{"formula": "gas-phase reaction Co(EtCp)2 → Co(EtCp) + EtCp", "xc": "PBE0-D3(BJ)", "remark": "a ground state's spin is unsure", "shortest Co-C distance to the leaving ligand in the reactant [Å]": 2.072, "d_max(Co-C) to the leaving ligand in the reactant [Å]": 2.134, "Σ(Wiberg-Mayer bond orders) to the leaving ligand": 1.22, "net Bader charge on the leaving group in the reactant [e]": -0.37, "bond snapping energy (electronic, unrelaxed fragments) [kJ mol⁻¹]": 384}